Calculations on GaAlNP [#156] with PET-MAD-S 1.6 (machine-learned potential) yield a frequency of the lowest Γ-point optical mode (negative values denote imaginary frequencies) of 122.5 cm⁻¹.